Compound & System & Theory & Remark & Potential energy V (zero for the slab at rest with the projectile far away) [eV] \\
\hline
monolayer of MoS2 & one impact of a neutral 25 eV F atom, incident along the normal, aimed at a point 0.1 Å from the highest Mo atom, on a line that passes 1.77 Å from S at the top and 1.80 Å from S at the top, slab at 0 K, at the moment of the greatest force on the projectile & r2SCAN+rVV10 on r2SCAN geometries & not checked against measurements; one trajectory, not a mean & 19.46 \\